| formula | space group | system | theory | remark | calculated band gap narrowing [eV] | valence band edge relative to the perfect crystal's [eV] | conduction band edge relative to the perfect crystal's [eV] |
|---|---|---|---|---|---|---|---|
| CdS | F-43m | inclusion of four hexagonally stacked layers on (111), both faces together, repeated every 54 Å | r2SCAN meta-GGA | not checked against measurements; a shift away from the gap comes only from the repetition | 0.006 | 0.021 | 0.015 |
| indium phosphide InP | F-43m | (111) CTB, a rotation twin, repeated every 34 Å | HSE06 on r²SCAN geometries | not checked against measurements; a shift away from the gap comes only from the repetition | -0.006 | 0.004 | 0.010 |